Calculations on AlInO₆Sn₂ (R3, rhombohedral) (+1% biaxial strain parallel to (0001)) with PET-OMat-S+D3(BJ) (machine-learned potential) yield a strain-induced change in total energy of 2.084 meV atom⁻¹ and an average in-plane normal stress (+ tensile, − compressive) of 2.691 GPa. With MACE-MPA-0 (machine-learned potential), we obtain for Sr2HfTiO6 (Amm2) (+2.4% uniaxial strain along [100]) a strain-induced change in total energy of 5.543 meV atom⁻¹ and a σ_uniaxial (tensile > 0) of 5.427 GPa. With SevenNet-l3i5 (machine-learned potential), we obtain for Ge₄Sn (I-4m2, tetragonal) (sheared by +2.25% between the [100] and [001] axes) a strain-induced change in total energy of 0.843 meV atom⁻¹ and a σ_shear of 0.464 GPa. Calculations on Ba₂O₆TiZr (P4mm, tetragonal) (-1.2% biaxial strain parallel to (001)) with MACE-MPA-0+D3(BJ) (machine-learned potential) yield a strain-induced change in total energy of 4.160 meV atom⁻¹ and an average in-plane normal stress (+ tensile, − compressive) of -3.657 GPa. Calculations on kesterite Cu₂Se₄SnZn (I-4, tetragonal) (-1% biaxial strain parallel to (001)) with PBEsol yield a strain-induced change in total energy of 0.910 meV atom⁻¹ and an average in-plane normal stress (+ tensile, − compressive) of -0.639 GPa. With PET-MAD-S 1.6 (machine-learned potential), we obtain for a two-dimensional crystal of S₄SnTi (in-plane εxx = εyy = +2.4%) a strain-induced change in total energy of 11.72 meV atom⁻¹ and a mean in-plane 2D stress (positive = tensile) of 2.046 N/m. Calculations on BiO₆Pb₂Ta (Amm2, orthorhombic) (-0.75% biaxial strain parallel to (001)) with PBEsol yield a strain-induced change in total energy of 0.777 meV atom⁻¹ and an average in-plane normal stress (+ tensile, − compressive) of -0.968 GPa. Calculations on Ruddlesden-Popper O₄SnSr₂ (I4/mmm, tetragonal) (+2% biaxial strain parallel to (001), zero out-of-plane strain) with CHGNet 0.3.0 (machine-learned potential) yield a strain-induced change in total energy of 7.718 meV atom⁻¹ and an average in-plane normal stress (+ tensile, − compressive) of 3.760 GPa. Calculations on Ag₂La (Imma, orthorhombic) (+1% biaxial strain parallel to (010)) with MACE-MPA-0 (machine-learned potential) yield a strain-induced change in total energy of 1.473 meV atom⁻¹ and an average in-plane normal stress (+ tensile, − compressive) of 0.935 GPa. Calculations on In2GaAlO6 (P-6m2) (+1.5% uniaxial strain along [11-20]) with MACE-MPA-0 (machine-learned potential) yield a strain-induced change in total energy of 1.345 meV atom⁻¹ and a σ_uniaxial (tensile > 0) of 2.454 GPa. Calculations on KCdSb (P4/nmm) (+1% biaxial strain in the (001) plane) with PET-OMat-S (machine-learned potential) yield a strain-induced change in total energy of 0.866 meV atom⁻¹ and an average in-plane normal stress (+ tensile, − compressive) of 0.401 GPa. With SevenNet-l3i5 (machine-learned potential), we obtain for Sc6GaN7 (Immm) (+0.5% biaxial strain in the (001) plane) a strain-induced change in total energy of 0.735 meV atom⁻¹ and an average in-plane normal stress (+ tensile, − compressive) of 2.071 GPa.